First-principles data

When Au12Ag3Sb (P4/mmm) is calculated with r2SCAN, the average interband ε₂ between 800 and 2500 nm is 46. When Sn6Ir4Ca (I-42m) is calculated with r2SCAN, the average interband ε₂ between 800 and 2500 nm is 8.9. We ran r2SCAN on GaIr5Nb4 (Pmmm) and found that its average interband ε₂ between 800 and 2500 nm is 38. When Ru5Hf4Y (P4/mmm) is calculated with r2SCAN, the average interband ε₂ between 800 and 2500 nm is 21. When SnAl2Ga3Ba5 (P-6m2) is calculated with r2SCAN, the average interband ε₂ between 800 and 2500 nm is 20. We ran r2SCAN on Zr4ZnAlN2 (P-6m2) and found that its average interband ε₂ between 800 and 2500 nm is 36. We ran r2SCAN on AuBa4N (Cmcm) and found that its average interband ε₂ between 800 and 2500 nm is 17. We ran r2SCAN on AlZnScGe2 (P3m1) and found that its average interband ε₂ between 800 and 2500 nm is 16. When Al3NiCa3Si2 (P-62m) is calculated with r2SCAN, the average interband ε₂ between 800 and 2500 nm is 20. When ScNi6P4 (P-6m2) is calculated with r2SCAN, the average interband ε₂ between 800 and 2500 nm is 37. When SnNiLu (Pnma) is calculated with r2SCAN, the average interband ε₂ between 800 and 2500 nm is 21. We ran r2SCAN on Ru3Nb2Zr (Cmmm) and found that its average interband ε₂ between 800 and 2500 nm is 37. We ran r2SCAN on Cu2RhNi (C2/m) and found that its average interband ε₂ between 800 and 2500 nm is 50. We ran r2SCAN on IrTiLa (P4/nmm) and found that its average interband ε₂ between 800 and 2500 nm is 24. We ran r2SCAN on YPd5In2 (I4/mmm) and found that its average interband ε₂ between 800 and 2500 nm is 32. When Ga3Zn2Y2 (Cmcm) is calculated with r2SCAN, the average interband ε₂ between 800 and 2500 nm is 28. When Zn3Ag2Pd (P4/mmm) is calculated with r2SCAN, the average interband ε₂ between 800 and 2500 nm is 19. We ran r2SCAN on Hf6PdIn2 (P-62m) and found that its average interband ε₂ between 800 and 2500 nm is 26. We ran r2SCAN on La2Cu6P5 (I4/mmm) and found that its average interband ε₂ between 800 and 2500 nm is 27. We ran r2SCAN on Sn2PtCa8 (C2/m) and found that its average interband ε₂ between 800 and 2500 nm is 24. We ran r2SCAN on Sn3Fe2Ti3 (P-62m) and found that its average interband ε₂ between 800 and 2500 nm is 48. When AgPd4B (Immm) is calculated with r2SCAN, the average interband ε₂ between 800 and 2500 nm is 51. When Pa3SrBa4O12 (Im-3m) is calculated with r2SCAN, the average interband ε₂ between 800 and 2500 nm is 0.10. When Nb2Pt9Ga (P4/mmm) is calculated with r2SCAN, the average interband ε₂ between 800 and 2500 nm is 36. When AlTi2B6 (P6/mmm) is calculated with r2SCAN, the average interband ε₂ between 800 and 2500 nm is 27. When Fe2Lu (P63/mmc) is calculated with r2SCAN, the average interband ε₂ between 800 and 2500 nm is 38. We ran r2SCAN on La2IrAu (P21/m) and found that its average interband ε₂ between 800 and 2500 nm is 20. We ran r2SCAN on NiGa2Al6 (Immm) and found that its average interband ε₂ between 800 and 2500 nm is 20. We ran r2SCAN on La4C2N5 (C2/m) and found that its average interband ε₂ between 800 and 2500 nm is 6.2. We ran r²SCAN+rVV10 on AgBa2Te (Cmcm) and found that its average interband ε₂ between 800 and 2500 nm is 6.4. We ran r2SCAN on Sc2CoPt (P4/mmm) and found that its average interband ε₂ between 800 and 2500 nm is 15. When Ga2MgGe2 (P-3m1) is calculated with r2SCAN, the average interband ε₂ between 800 and 2500 nm is 16.